First-principles data

V3CrSe8 [R-3m] by HSE06 -> max. atomic spin moment ms 3.027 μB
BaCuP2O7 [#2], neutral O monovacancy (site 6 of 7), supercell size: 44 atoms by r²SCAN -> max. atomic spin moment ms 0.738 μB
YCrO3 [Pnma], (001) surface, 7.8 Å film by PBEsol+U (remark: not the ground state) -> max. atomic spin moment ms 2.837 μB
CrSeI [#11], 2D sheet, layer number N = 1 by rVV10 -> max. atomic spin moment ms 2.965 μB
SrMnZrN3 [P21/m], (010) surface, 9.9 Å film by HISS -> max. atomic spin moment ms 2.780 μB
Ba2RuO2Se2 (0 1 0) surface [#12], film 4.0 angstroms in thickness by r²SCAN+D3(BJ)-ATM -> max. atomic spin moment ms 1.147 μB
Cs2MnF2Cl4 (1 0 0) surface [#139], film 10.3 angstroms in thickness by PBEsol -> max. atomic spin moment ms 2.522 μB
MnPt3Sb8 [#148], neutral H at an interstitial site, supercell size: 24 atoms by r²SCAN (remark: not the ground state; doubtful: the result may have an error that comes from the set-up or the analysis) -> max. atomic spin moment ms 3.600 μB
MnAsSe (0 0 1) surface [#14], film 5.3 angstroms in thickness by HISS -> max. atomic spin moment ms 4.024 μB
Cs2CaSe2 [C2/c], As substituting for Se, 1 in 12 by PBEsol (remark: doubtful: two programs disagree under PBEsol) -> max. atomic spin moment ms 0.522 μB
Tl2MnSnCl6 [#148] by r²SCAN (remark: not the ground state) -> max. atomic spin moment ms 4.539 μB
LaCrCl3F3 [#42] by HSE06 -> max. atomic spin moment ms 2.583 μB